DFT results

Compound	Space group	Case	Theory	Remark	Formation energy E_f [eV]
tetragonal ordered Ga0.5Al0.5P	#115	neutral Ga monovacancy (VGa), 32-atom cell, μi = μi(pure element)	r2SCAN	doubtful: it includes the strain energy of another functional's geometry	5.0
hexagonal AlCu	#187	neutral B interstitial (B_i), 36-atom supercell, Cu-rich conditions	PBE	-	1.9
cubic ordered BaZr0.5Ti0.5O3	#225	neutral Zr monovacancy (VZr), 40-atom cell, μi = μi(pure element)	PBEsol	-	15.5
orthorhombic Mo2ReS8W	#25	neutral W self-interstitial (W_i), 24-atom cell, μi = μi(pure element)	PBE+D3(BJ)	doubtful: the reference from which the result counts may be unsound	3.4
trigonal AlGa5N3P3	#156	neutral Ga monovacancy (VGa) (site 5 of 5), 48-atom cell, μi = μi(pure element)	PBEsol	doubtful	4.2
orthorhombic ordered Ge0.25Si0.75O2	#65	neutral Si monovacancy (VSi) (site 1 of 2), 24-atom cell, μi = μi(pure element)	SevenNet-l3i5 (machine-learned potential)	-	14.4
beta-germanium nitride	-	neutral Li interstitial (Li_i), 28-atom supercell, N-rich conditions	PBE+D3(BJ)	doubtful: it includes the strain energy of another functional's geometry	0.6
rhombohedral ordered In0.5Ga0.5AlO3	#146	neutral O monovacancy (VO) (4-fold site), 40-atom cell, μi = μi(pure element)	PBEsol+D3(BJ)	doubtful: it includes the strain energy of another functional's geometry	4.9